intermetallic Ti$_2$Ni in I4/mcm by DFT-r2SCAN → electronic DOS in a window of about ±0.2 eV centered on the Fermi energy 1.331 states/eV per atom
L10 FeNi in P4/mmm, +3% uniaxial deformation along [001] by DFT-r2SCAN → electronic DOS in a window of about ±0.2 eV centered on the Fermi energy 0.597 states/eV per atom, mean Fermi speed 5.161 10⁵ m/s, electron spin polarization in an energy window around E$_F$ -51.65 %, highest spin moment of any atom 2.901 Bohr magnetons, elastic strain energy 4.898 meV per atom, axial stress under uniaxial loading (tensile positive) 5.404 GPa [lab value: unstrained Fe0.5Ni0.5 (alloy, Fm-3m): ordered moment 2.54 μB (single crystal, for Fe, 300 K, disordered, neutron scattering)]